At the scalar-relativistic r²SCAN level, an isolated He⁰–Ni⁰ atom pair (unrestricted formalism, lowest electronic state obtained) shows a ⟨S²⟩ value at R = 2 Å of 2.01, a ⟨S²⟩ value at R = 2.2 Å of 2.01, a ⟨S²⟩ value at R = 2.4 Å of 2.01, a ⟨S²⟩ value at R = 2.6 Å of 2.01 and a ⟨S²⟩ value at R = 2.8 Å of 2.01.

At the scalar-relativistic r²SCAN level, an isolated Sb⁰–Ta⁰ atom pair (lowest state found, classical two-body scattering using the repulsive portion of V(R), COM collision energy) (remark: not checked against measurements) shows a σMT(E = 100 eV) of 5.64 Å², a σMT(E = 300 eV) of 3.63 Å², a σMT(E = 1000 eV) of 2.07 Å² and a σMT(E = 3000 eV) of 1.17 Å².

According to LDA on r²SCAN+rVV10 geometries, a free-standing (100) slab of tetragonal (P42/nmc) HfO2 with 8 cation layers (both surfaces with 3 × (2 F in place of one O) per 37 Å² cell each, indexed to a 3.6 Å × 3.6 Å × 5.2 Å cell) (remark: not checked against measurements; it may have no barrier to the lower form; only metastable) has a surface energy (mean of both faces, relative to the crystal and free HF and H2O at 0 K) of -0.8 J m-2, an E_form referenced to monoclinic P21/c bulk and free molecular HF and H2O at 0 K of -119.3 meV per cation and an absolute difference in E_vac between the top and bottom surfaces of 0.17 eV.

At the PBEsol on HSE06 geometries level, Mg_In in bixbyite indium sesquioxide (Ia-3, #206) (charge 0, spin 1/2, on the In site with 6 O at a mean 2.19 Å, about C2 symmetry, nucleus: In with 6 O at 2.17 to 2.23 Å, 4.74 Å from the atom with the most spin, mean of 2 alike) (remark: a lower, rearranged state exists) shows an e²Qq/h of ¹¹⁵In of 150 MHz and a net unpaired spin inside the atomic Voronoi polyhedron of 0.000 electrons.

At the HSE06 level, a H_i-H_i pair in rutile titanium(IV) oxide (charge 0, spin 1, about C1 symmetry, nucleus: Ti with 6 O at 1.98 to 2.04 Å, with the most spin) (remark: hardly checked against measurements for such a metal; the orbital term is left out, and may be large) shows an A_dip(⁴⁷Ti) (A∥ = A_iso + 2A_dip) of 6.83 MHz.

According to optB88-vdW//rev-vdW-DF2, the reaction Ir(MeCp)(chd)* → Ir(MeCp)* + chd* on Ir(211) (chd: 1,3-cyclohexadiene) (remark: this method puts whole depositions too far uphill) has a ΔE of reaction with adsorbates at infinite separation of -1.51 eV.

At the optB88-vdW//rev-vdW-DF2 level, the decomposition of adsorbed Ta(NH3)I2 to adsorbed Ta(NH3)I and adsorbed I on the nitrogen-terminated (10-11) face of ε-TaN (remark: this method puts whole depositions too far uphill) shows a ΔE of reaction with adsorbates at infinite separation of -0.16 eV.

According to r²SCAN+rVV10, Pb-doped tetragonal (P42/nmc) ZrO2 with Pb on 6.25% of cation sites and compensating vacancies on 3.12% of O sites (0 GPa, Zr30Pb2O62 quasirandom supercell, single configuration) (remark: this method missed its lab check) has a ΔE vs. Pca2_1 of 12.4 meV per formula unit.